Computed values

## β-germanium nitride, uniaxial ε_[1$\bar{1}$00] = +2.25%, ε$_⊥$ = 0
DFT (PBEsol) results
remark: doubtful
hole eff. mass (directional harmonic avg.): 4.287 m0

## LaYNb$_2$O$_8$ [No. 5], +3.38% shear, axes [001] and [010]
DFT (PBE) results
remark: doubtful
hole eff. mass (directional harmonic avg.): 1.808 m0

## Ga$_5$P$_3$As$_2$ [No. 160], uniaxial ε_[1$\bar{1}$00] = -4.5%, ε$_⊥$ = 0
vdW-DF2 results
hole eff. mass (directional harmonic avg.): 0.161 m0

## HfGeO4 [P4/nbm]
SCAN results
remark: doubtful
hole eff. mass (directional harmonic avg.): 3.040 m0

## SnSi$_3$O$_8$ [No. 42], at a pressure of 4 GPa
WC results
remark: doubtful
hole eff. mass (directional harmonic avg.): 1.957 m0

## ZnIn$_2$S$_4$ (zinc indium sulfide) [No. 39]
LAK results
remark: doubtful
hole eff. mass (directional harmonic avg.): 0.721 m0

## Al3As2Sb [I-4m2]
PBE+D3 results
hole eff. mass (directional harmonic avg.): 0.204 m0

## YAlO$_3$ (yttrium orthoaluminate) [No. 155], uniaxial strain ε = -3% along [0001]
DFT (PBEsol) results
remark: doubtful
hole eff. mass (directional harmonic avg.): 1.709 m0

## Sn$_4$S$_7$Se [No. 160], uniaxial strain ε = +1.5% along [1$\bar{1}$00]
DFT (PBE) results
remark: doubtful
hole eff. mass (directional harmonic avg.): 0.952 m0

## W$_2$Mo$_2$Se$_3$Te$_5$ [No. 156], +1.12% shear, axes [1$\bar{1}$00] and [0001]
rev-vdW-DF2 results
hole eff. mass (directional harmonic avg.): 1.818 m0
strain-induced change in total energy: 0.182 meV atom⁻¹
shear stress τ: 0.220 GPa

## Ga3AlAs4 [Pm], +1.5% shear strain between [001] and [100]
SCAN results
hole eff. mass (directional harmonic avg.): 0.123 m0

## MoWO$_6$ [No. 99]
DFT (PBE) results
remark: doubtful: the gap is so narrow that the bands may be inverted
hole eff. mass (directional harmonic avg.): 1.665 m0

## GeSiO$_4$ [No. 44]
DFT (PBE) results
remark: doubtful
hole eff. mass (directional harmonic avg.): 2.216 m0

## InGa$_5$Al$_2$P$_8$ [No. 8]
PBE+D4 results
hole eff. mass (directional harmonic avg.): 0.284 m0

## Ba$_2$CaZr$_3$O$_9$ [No. 65]
DFT-LDA results
remark: doubtful
hole eff. mass (directional harmonic avg.): 1.191 m0

## In3TeSeS [Cm], at 3 GPa
DFT-LDA results
remark: doubtful: the gap is so narrow that the bands may be inverted
hole eff. mass (directional harmonic avg.): 0.159 m0

## InI (indium(I) iodide), isolated sheet, both in-plane lattice constants changed by +1.6%
r2SCAN meta-GGA results
hole eff. mass (directional harmonic avg.): 0.263 m0

## YPaO4 [I41/amd], +1.5% biaxial strain in the (001) plane
r2SCAN+D3(BJ) results
hole eff. mass (directional harmonic avg.): 1.110 m0
strain-induced change in total energy: 7.974 meV atom⁻¹
half-trace of the in-plane stress tensor (compression negative): 6.532 GPa

## Al$_2$O$_3$ (alumina) [No. 160], (0001)-plane biaxial strain: -3%
DFT (PBE) results
hole eff. mass (directional harmonic avg.): 0.795 m0
strain-induced change in total energy: 31.12 meV atom⁻¹
half-trace of the in-plane stress tensor (compression negative): -18.81 GPa

## Sr$_2$ScNbO$_6$ [No. 123]
WC results
hole eff. mass (directional harmonic avg.): 1.408 m0

## Mg$_2$CdHgTe$_4$ [No. 8], (001)-plane biaxial strain: -1.5%
DFT (PBEsol) results
hole eff. mass (directional harmonic avg.): 0.225 m0
strain-induced change in total energy: 2.313 meV atom⁻¹
half-trace of the in-plane stress tensor (compression negative): -0.716 GPa

## SrAl2SnO6 [I-42m], at 6 GPa
DFT (PBEsol) results
hole eff. mass (directional harmonic avg.): 1.153 m0

## GaAlSb$_2$ [No. 8], +6.75% shear, axes [100] and [010]
RPBE results
hole eff. mass (directional harmonic avg.): 0.076 m0

## Li4Ti2SiGeO10 [P-4m2], +3.6% biaxial strain in the (001) plane
DFT (PBEsol) results
hole eff. mass (directional harmonic avg.): 1.458 m0
strain-induced change in total energy: 13.51 meV atom⁻¹
half-trace of the in-plane stress tensor (compression negative): 5.698 GPa

## LaTaO$_4$ (lanthanum tantalate) [No. 36], +1.5% biaxial strain parallel to (001), zero out-of-plane strain
DFT (PBE) results
remark: doubtful
hole eff. mass (directional harmonic avg.): 2.250 m0

## HfZr$_2$TiO$_8$ [No. 115]
DFT (PBE) results
remark: doubtful
hole eff. mass (directional harmonic avg.): 1.587 m0

## cubic perovskite lead titanate
DFT-LDA results
hole eff. mass (directional harmonic avg.): 0.401 m0
Voigt–Reuss–Hill shear modulus: 104.8 GPa
Young's modulus E in the Hill approximation: 268.7 GPa
c$_{11}$: 348.6 GPa
c$_{12}$: 134.7 GPa
expt.: C11 = 234 GPa (cubic paraelectric, 783 K); PbTiO3 (P4mm): Young's modulus = 81 GPa (298 K)

## GeTiO$_4$ [No. 149], (0001)-plane biaxial strain: +0.5%
DFT (PBEsol) results
remark: doubtful
hole eff. mass (directional harmonic avg.): 2.465 m0

## Sn$_3$SiO$_8$ [No. 148]
optB88-vdW results
remark: doubtful: the k-points may have missed a band edge, or a crossing of bands
hole eff. mass (directional harmonic avg.): 3.425 m0

## TiSiO$_4$ (titanium orthosilicate) [No. 3], +1.5% shear, axes [100] and [001]
r2SCAN meta-GGA results
remark: doubtful
hole eff. mass (directional harmonic avg.): 2.306 m0

## Na3TaS4 [I-43m]
DFT (PBEsol) results
hole eff. mass (directional harmonic avg.): 0.819 m0

## ilmenite-type manganese metagermanate
DFT (PBEsol) results
remark: doubtful
hole eff. mass (directional harmonic avg.): 2.410 m0